{"formula": "Ni", "sg": "Fm-3m", "case": "interstitial H, in the lowest form on its migration path", "xc": "DFT-PBEsol", "local magnetic moment on the solute atom [Bohr magnetons]": 0.0, "defect-induced change in total magnetic moment [Bohr magnetons]": -0.7}
{"formula": "hcp Co", "sg": "P63/mmc", "case": "Mg on Co's site", "xc": "DFT-PBEsol", "local magnetic moment on the solute atom [Bohr magnetons]": -0.1, "defect-induced change in total magnetic moment [Bohr magnetons]": -2.8}